According to r²SCAN on r²SCAN+rVV10 geometries, a C atom (in C5H9O2; bonded to 3 H and C; one of 3 alike) of reacted tBuCOOH (split into C5H9O2 (on Hf) and H (on O)) on hydroxylated monoclinic HfO2(-111) surface (2.3 terminal OH/nm², 2.3 bridging OH/nm²) (coverage 0.76 per nm²) (remark: other products may be lower) has a Bader atomic charge q(C) in the electronic ground state of 0.07 e, a Q_Bader of C (final state, incl. core-hole charge) of -1.08 e, a core-hole-induced increase in the adsorbate's Bader electron count (overestimates CT) of 0.09 and a spread of the C 1s initial-state shifts across like atoms (highest minus lowest) of 0.26 eV.
At the r²SCAN on r²SCAN+rVV10 geometries level, a C atom (in C6H10; bonded to 2 H and 2 C; one of 2 alike) of reacted 3-hexyne (inserted into a surface Si-Si bond) on (2×1)-reconstructed Si(100) surface with one Si–OH and one Si–H per dimer, all Si–OH on the same side of the row (coverage 0.85 per nm²) (remark: other products may be lower) shows a Bader atomic charge q(C) in the electronic ground state of 0.02 e, a Q_Bader of C (final state, incl. core-hole charge) of -1.07 e, a core-hole-induced increase in the adsorbate's Bader electron count (overestimates CT) of 0.26 and a spread of the C 1s initial-state shifts across like atoms (highest minus lowest) of 0.05 eV.
According to r²SCAN on r²SCAN+rVV10 geometries, a C atom (in C6H18N3Ti; bonded to 3 H and N; C-N 1.44 Å) of the adsorbed product of the step Ti(NMe2)4 → Ti(NMe2)3* + NMe2* on clean Mo(110) (coverage 0.89 per nm²) (remark: the product may have lower forms; the hole is probably overscreened in this small cell) has a Q_Bader of C (final state, incl. core-hole charge) of -0.73 e and a core-hole-induced increase in the adsorbate's Bader electron count (overestimates CT) of 0.66.
According to r²SCAN on r²SCAN+rVV10 geometries, a C atom (bonded to O and 2 C; one of 2 alike) of intact adsorbed acetylacetone (enol) on amorphous Al2O3 with 7.2 OH per nm² (coverage 0.90 per nm²) (remark: one small patch, and a learned potential made the glass; the surface is metastable, as it has a lower form) has a Bader atomic charge q(C) in the electronic ground state of 0.78 e and a spread of the C 1s initial-state shifts across like atoms (highest minus lowest) of 0.06 eV.
At the r²SCAN on r²SCAN+rVV10 geometries level, a C atom (bonded to 3 H and N; one of 8 alike) of intact adsorbed Ti(NMe2)4 on Ru(0001)-p(2×2)-O (θ = 1/4, hcp sites) (coverage 0.99 per nm²) shows a Bader atomic charge q(C) in the electronic ground state of 0.35 e, a Q_Bader of C (final state, incl. core-hole charge) of -0.77 e, a core-hole-induced increase in the adsorbate's Bader electron count (overestimates CT) of 0.54 and a spread of the C 1s initial-state shifts across like atoms (highest minus lowest) of 0.57 eV.
According to r²SCAN on r²SCAN+rVV10 geometries, a C atom (bonded to H, 2 C and Ru, and to Ir of the surface) of intact adsorbed Ru(EtCp)2 on (2×2)-O_fcc/Ir(111) at θ_O = 0.25 (coverage 0.98 per nm²) (remark: partly dissociated, with a bond stretched by over 18%) has a Bader atomic charge q(C) in the electronic ground state of -0.21 e, a Q_Bader of C (final state, incl. core-hole charge) of -1.03 e and a core-hole-induced increase in the adsorbate's Bader electron count (overestimates CT) of 0.65.
According to r²SCAN on r²SCAN+rVV10 geometries, a C atom (in C3H6O; bonded to 3 H and C; 0.2 Å above the adsorbate-free surface's top heavy atom) of reacted acetone (inserted into a surface Si-O bond) on amorphous SiO2 after drying, with 1.4 free OH/nm² and exposed, strained Si centers (coverage 0.69 per nm²) (remark: one small patch, and a learned potential made the glass; the surface is metastable, as it has a lower form; other products may be lower) has a Bader atomic charge q(C) in the electronic ground state of -0.03 e, a Q_Bader of C (final state, incl. core-hole charge) of -1.13 e and a core-hole-induced increase in the adsorbate's Bader electron count (overestimates CT) of 0.16.
At the r²SCAN on r²SCAN+rVV10 geometries level, a C atom (in C4F4; bonded to F and C, and to Ni and Al of the surface) of reacted hexafluorobutadiene (split into 2 × F (on Al) and C4F4 (on Al and Ni)) on pristine NiAl(110) (coverage 1.08 per nm²) (remark: other products may be lower) shows a Bader atomic charge q(C) in the electronic ground state of 0.24 e, a Q_Bader of C (final state, incl. core-hole charge) of -0.60 e and a core-hole-induced increase in the adsorbate's Bader electron count (overestimates CT) of 0.79.
At the r²SCAN on r²SCAN+rVV10 geometries level, a C atom (bonded to 3 H and Pt; C-Pt 2.05 Å; one of 2 alike) of intact adsorbed Pt(MeCp)Me3 on bare (010) surface of NiSi (space group Pnma, b < a and b < c) (coverage 0.89 per nm²) (remark: the thin slab distorts; the surface is metastable, as it has a lower form; partly dissociated, with a bond stretched by over 18%; at best metastable, as a reacted form is lower) shows a Bader atomic charge q(C) in the electronic ground state of -0.12 e, a Q_Bader of C (final state, incl. core-hole charge) of -1.06 e, a core-hole-induced increase in the adsorbate's Bader electron count (overestimates CT) of 0.73 and a spread of the C 1s initial-state shifts across like atoms (highest minus lowest) of 0.34 eV.
According to r²SCAN on r²SCAN+rVV10 geometries, a C atom (in C5H7O2; bonded to O and 2 C; one of 2 alike) of reacted acetylacetone (enol) (split into C5H7O2 (on Mg) and H (on O)) on bare MgO(100) (coverage 0.71 per nm²) (remark: other products may be lower; less sure, as electrons probably drifted into a level that the hole pulls down) has a Q_Bader of C (final state, incl. core-hole charge) of -0.33 e and a core-hole-induced increase in the adsorbate's Bader electron count (overestimates CT) of 0.11.
According to r²SCAN on r²SCAN+rVV10 geometries, a C atom (bonded to 2 H and 2 C; one of 2 alike) of intact adsorbed BuSH on pristine RuAl(110) (coverage 1.00 per nm²) (remark: at best metastable, as a reacted form is lower; the hole is probably overscreened in this small cell; a charge-transfer final state, so the main line may lie higher) has a Q_Bader of C (final state, incl. core-hole charge) of -1.06 e and a core-hole-induced increase in the adsorbate's Bader electron count (overestimates CT) of 0.46.
According to r²SCAN on r²SCAN+rVV10 geometries, a C atom (bonded to H and 2 C; C-C 1.38 to 1.39 Å; one of 2 alike) of gaseous benzaldehyde (isolated molecule) has a Bader atomic charge q(C) in the electronic ground state of -0.05 e and a Q_Bader of C (final state, incl. core-hole charge) of -1.22 e.
According to r²SCAN on r²SCAN+rVV10 geometries, a C atom (in C8H10O2Ru; bonded to 3 C and Ru; one of 2 alike) of reacted tricarbonyl(2,3-dimethylbutadiene)ruthenium (split into C8H10O2Ru (on W) and CO (on W)) on clean W(110) (coverage 0.88 per nm²) (remark: other products may be lower) has a Bader atomic charge q(C) in the electronic ground state of -0.12 e and a spread of the C 1s initial-state shifts across like atoms (highest minus lowest) of 0.06 eV.
At the r²SCAN on r²SCAN+rVV10 geometries level, a C atom (in CH3; bonded to 3 H, and to In of the surface) of reacted GaMe3 (split into C2H6Ga (on P) and CH3 (on In)) on pristine InP(110) (coverage 0.68 per nm²) (remark: other products may be lower) shows a Bader atomic charge q(C) in the electronic ground state of -0.35 e, a Q_Bader of C (final state, incl. core-hole charge) of -1.20 e and a core-hole-induced increase in the adsorbate's Bader electron count (overestimates CT) of 0.42.
At the r²SCAN on r²SCAN+rVV10 geometries level, a C atom (bonded to 3 H and Sb; one of 3 alike) of gaseous trimethylantimony (SbMe3) (isolated molecule) shows a Bader atomic charge q(C) in the electronic ground state of -0.38 e and a Q_Bader of C (final state, incl. core-hole charge) of -1.22 e.
According to r²SCAN, the P_{C}–P_{Si} center in 4H-SiC (4H polytype, charge 0, on the C site with 4 Si at 1.88 to 1.90 Å and the Si site with 4 C at 1.88 to 1.89 Å) has a C Bader charge (mean of 3 atoms, 4.1 Å from defect centre) of -2.75 e and a C Bader charge (mean of 3 atoms, 5.1 Å from defect centre) of -2.73 e.
According to r²SCAN on r²SCAN+rVV10 geometries, a C atom (bonded to O, and to 2 Si and Ti of the surface) of intact adsorbed CO on pristine (001) facet of C54-type TiSi2 (coverage 0.64 per nm²) (remark: the thin slab distorts; the surface is metastable, as it has a lower form) has a Bader atomic charge q(C) in the electronic ground state of -0.81 e, a Q_Bader of C (final state, incl. core-hole charge) of -1.14 e and a core-hole-induced increase in the adsorbate's Bader electron count (overestimates CT) of 0.89.
According to r²SCAN on r²SCAN+rVV10 geometries, a C atom (in C2F3O2, which has no bond to the surface; bonded to 3 F and C) of reacted CF3COOH (split into C2F3O2 (with no bond to the surface) and H (on N)) on Si3N4(0001) (β phase, NH2: 6.0 nm⁻², NH: 6.0 nm⁻²) (coverage 0.67 per nm²) (remark: other products may be lower) has a Bader atomic charge q(C) in the electronic ground state of 1.78 e, a Q_Bader of C (final state, incl. core-hole charge) of 0.92 e and a core-hole-induced increase in the adsorbate's Bader electron count (overestimates CT) of 0.09.
At the r²SCAN on r²SCAN+rVV10 geometries level, a C atom (in C4H10AlO; bonded to H, O and 2 C) of reacted AlMe2(OiPr) (split into C4H10AlO (on Co and Si) and CH3 (on Si)) on adsorbate-free CoSi2(111) cut to expose an intact Si-Co-Si sandwich layer (coverage 0.91 per nm²) (remark: other products may be lower) shows a Bader atomic charge q(C) in the electronic ground state of 0.38 e, a Q_Bader of C (final state, incl. core-hole charge) of -0.65 e and a core-hole-induced increase in the adsorbate's Bader electron count (overestimates CT) of 0.49.
According to r²SCAN on r²SCAN+rVV10 geometries, a C atom (in C2H3O; bonded to 3 H and C) of reacted acetic acid (split into C2H3O (on Ta) and OH (on Ta)) on clean Ta(110) (coverage 0.81 per nm²) (remark: other products may be lower) has a Bader atomic charge q(C) in the electronic ground state of 0.04 e, a Q_Bader of C (final state, incl. core-hole charge) of -1.12 e and a core-hole-induced increase in the adsorbate's Bader electron count (overestimates CT) of 0.55.
At the r²SCAN on r²SCAN+rVV10 geometries level, a C atom (bonded to 3 H and N; one of 6 alike) of intact adsorbed SiH(NMe2)3 on bare Cu(111) (coverage 1.14 per nm²) shows a Bader atomic charge q(C) in the electronic ground state of 0.41 e, a Q_Bader of C (final state, incl. core-hole charge) of -0.77 e and a core-hole-induced increase in the adsorbate's Bader electron count (overestimates CT) of 0.41.
At the r²SCAN on r²SCAN+rVV10 geometries level, a C atom (in C2H3O2; bonded to 2 O and C) of reacted acetic acid (split into C2H3O2 (on In and Zn) and H (on O)) on bare a-InGaZnO4 surface (coverage 0.86 per nm²) (remark: one small patch, and a learned potential made the glass; other products may be lower; less sure, as electrons probably drifted into a level that the hole pulls down) shows a Q_Bader of C (final state, incl. core-hole charge) of 0.46 e and a core-hole-induced increase in the adsorbate's Bader electron count (overestimates CT) of 0.31.